{"formula": "gas-phase reaction HN(CH3)2 → CH3NH + CH3", "xc": "a collision-limit estimate on ωB97M-V//PBE0-D3(BJ) with Lindemann falloff", "remark": "not checked against measurements", "lg(k_upper / s⁻¹) at 300 °C, 100 Pa of N2": -12.4}
{"formula": "β-trisilicon tetranitride", "case": "boron–carbon defect pair (B_{Si}–C_{Si}), charge +1, spin 1, about Cs symmetry, nucleus: N with 3 Si at 1.73 to 1.75 Å, 2.79 Å from the atom with the most spin, mean of 2 alike", "xc": "DD-PBE0 on HSE06 geometries", "isotropic ¹⁴N hfcc [MHz]": 2.38, "b(¹⁴N) in A∥ = a + 2b [MHz]": 1.68, "quadrupolar coupling constant CQ for nitrogen-14 [MHz]": -1.98, "net unpaired spin inside the atomic Voronoi polyhedron [electrons]": 0.053}